DFT results

PBEsol predicts that MgZnO2 in R-3m, no. 166 (-2.4% [1-100] uniaxial strain, lateral dimensions fixed) has a static dielectric constant of 14.8.
In the lab, TiO2 (P42/mnm) shows a static permittivity of 100 (rutile, ceramic). PBEsol predicts that rutile TiO2 (remark: doubtful) has a static dielectric constant of 449.6.
PBEsol gives anti-CdCl2-type Cs2O (under biaxial strain of +2.4% in the (0001) plane, other dimensions fixed) a static dielectric constant of 12.5.
PBEsol gives MgB2TiO6 in R-3, no. 148 a static dielectric constant of 15.4.
LDA predicts that BaSrO2 in R-3m, no. 166 has a static dielectric constant of 29.7.
PBE gives PbGeSi4N8 in Pm a static dielectric constant of 11.9.
PBEsol predicts that MgZnAl4S8 in F-43m, no. 216 has a static dielectric constant of 10.8.
PBE gives Cu2AlGaO4 in P-3m1, no. 164 a static dielectric constant of 10.1.